DFT results

Within r2SCAN, amorphous Hf75Al13Si12 oxynitride with 16% N (remark: a learned potential made the glass) is found to have a static dielectric constant of 17.6.
Within r2SCAN, Ge₀.₃₂As₀.₂₈Se₀.₂₂S₀.₁₈ glass (remark: a learned potential made the glass) is found to have a static dielectric constant of 15.9.
Sn₀.₇₃Ga₀.₁₆Zn₀.₁₁O₁.₈₁ glass was studied in r2SCAN (remark: a learned potential made the glass), where its static dielectric constant equals 15.5.
Within r2SCAN, amorphous Al83Lu12Si5 oxide (remark: a learned potential made the glass) is found to have a static dielectric constant of 8.77.
AlHfLaYOxNy glass (Al:Hf:La:Y = 44:24:21:11, O:N = 70:30) was studied in r2SCAN (remark: a learned potential made the glass), where its static dielectric constant equals 17.8.
amorphous Sn54Mg30Zn16 oxide was studied in r2SCAN (remark: a learned potential made the glass), where its static dielectric constant equals 13.5.
Within r2SCAN, amorphous Ti53Ta37Al10 oxide (remark: a learned potential made the glass) is found to have a static dielectric constant of 21.7.
Al₀.₃₅Hf₀.₂₃Y₀.₂₃Ti₀.₁₉O₁.₇₁ glass was studied in r2SCAN (remark: a learned potential made the glass), where its static dielectric constant equals 17.2.
Hf₀.₄₂Ba₀.₃Ti₀.₂Al₀.₀₈O₁.₆₆ glass was studied in r2SCAN (remark: a learned potential made the glass), where its static dielectric constant equals 16.3.
amorphous Si24As15Sb10Se51 was studied in r2SCAN (remark: a learned potential made the glass), where its static dielectric constant equals 8.43.
amorphous Ti57Zr23Pb20 oxide was studied in r2SCAN (remark: a learned potential made the glass), where its static dielectric constant equals 25.8.
Al₀.₄Sn₀.₄In₀.₂O₁.₇ glass was studied in r2SCAN (remark: a learned potential made the glass), where its static dielectric constant equals 12.2.